Simulation summary

Within rev-vdW-DF2, CH$_{3}$N(CH$_{3}$)CH$_{2}$C(CH$_{3}$)O* ⟶ CH$_{3}$N(CH$_{3}$)CH$_{2}$C(CH$_{2}$)O* + H* at the Ni-terminated (100) facet of δ-phase Ni$_{2}$Si (lattice constants b < a < c) is found to have a breaking C-H bond distance at the TS of 1.55 Å, a TS imaginary mode frequency with a frozen slab (absolute value) of 923 1/cm, a net Bader charge of the adsorbate at the transition state of -0.83 e and a change in forward activation energy on including zero-point energy of -0.12 eV.